We ran r²SCAN on KGeI$_3$ (potassium germanium iodide) (R3m) and found that its cell volume per atom is 44 Å³/atom.